Calculated properties

Ca3Ir2Zn3(001) surface (space group Cmcm), 22.2 Å thick | r2SCAN | surface formation energy: 0.9 J/m^2
BaMgBi2(100) surface (space group P4/nmm), 9.3 Å thick | r2SCAN (remark: doubtful: it includes the strain energy of another functional's geometry) | surface formation energy: 0.5 J/m^2
CoPdNi3(010) surface (space group Cm), 6.4 Å thick | PET-OMat-S (machine-learned potential) | surface formation energy: 2.1 J/m^2
La2In(010) surface (space group Pnma), 5.5 Å thick | r²SCAN+SOC (remark: doubtful: it includes the strain energy of another functional's geometry) | surface formation energy: 0.7 J/m^2
YPdAs(100) surface (space group Pnma), 6.9 Å thick | PBEsol | surface formation energy: 1.5 J/m^2
YP5(001) surface (space group P21/m), 10.3 Å thick | LDA (remark: doubtful: it includes the strain energy of another functional's geometry) | surface formation energy: 1.5 J/m^2
Zr2TiN(010) surface (space group Immm), 8.1 Å thick | vdW-DF-C09 (remark: doubtful: it includes the strain energy of another functional's geometry) | surface formation energy: 2.3 J/m^2
Sn3P4(11-20) surface (space group R-3m), 10.2 Å thick | PBEsol | surface formation energy: 0.5 J/m^2
LaPdGeP(100) surface (space group P4/nmm), 6.2 Å thick | PBEsol | surface formation energy: 1.3 J/m^2
RhBi2 (space group P21/c), (001) surface, 9.3 Å film | MACE-MPA-0 (machine-learned potential) (remark: doubtful) | surface formation energy: 0.6 J/m^2
SrMg2Rh(001) surface (space group Cmcm), 4.0 Å thick | LDA (remark: doubtful: it includes the strain energy of another functional's geometry) | surface formation energy: 0.9 J/m^2
Ta2VMo3(110) surface (space group P4/mmm), 8.9 Å thick | PET-MAD-S 1.6 (machine-learned potential) | surface formation energy: 2.8 J/m^2
AgCu2Zn3 (space group P4/mmm), (110) surface, 4.0 Å film | PBEsol | surface formation energy: 1.3 J/m^2
VTi3C3N(11-20) surface (space group R3m), 4.5 Å thick | PBEsol | surface formation energy: 3.7 J/m^2
Fr2NaAsBr6(110) surface (space group Fm-3m), 11.7 Å thick | GAM (remark: doubtful: it includes the strain energy of another functional's geometry) | surface formation energy: 0.1 J/m^2
InGa4As4Sb(010) surface (space group Cm), 6.2 Å thick | PET-OMat-S (machine-learned potential) | surface formation energy: 0.5 J/m^2
Ti5VGa6(001) surface (space group Immm), 5.8 Å thick | PET-OMat-S (machine-learned potential) | surface formation energy: 1.3 J/m^2
BNbO4(110) surface (space group F-43m), 8.1 Å thick | SevenNet-l3i5 (machine-learned potential) | surface formation energy: 1.8 J/m^2
NbPtCu(11-20) surface (space group P-6m2), 4.3 Å thick | LDA (remark: doubtful: it includes the strain energy of another functional's geometry) | surface formation energy: 2.7 J/m^2
AgAl3(010) surface (space group Pmmn), 4.0 Å thick | r²SCAN+rVV10 (remark: doubtful: it includes the strain energy of another functional's geometry) | surface formation energy: 1.3 J/m^2
Ta3WMo8(001) surface (space group Immm), 14.3 Å thick | r²SCAN+rVV10 (remark: doubtful: it includes the strain energy of another functional's geometry) | surface formation energy: 4.0 J/m^2
RuZn3 (space group I4/mmm), (100) surface, 9.3 Å film | r2SCAN | surface formation energy: 1.9 J/m^2
Mg2SeTe(11-20) surface (space group P3m1), 11.0 Å thick | SevenNet-0 (machine-learned potential) | surface formation energy: 0.3 J/m^2
Ti4AlSb (space group C2/m), (110) surface, 3.4 Å film | MACE-MPA-0 (machine-learned potential) | surface formation energy: 1.7 J/m^2